DFT results

When SnBaF4 in P4/nmm, No. 129 (element: F) is calculated with an NMR calculation (GIPAW in r²SCAN-L), the maximum ¹⁹F shielding span is 129 ppm.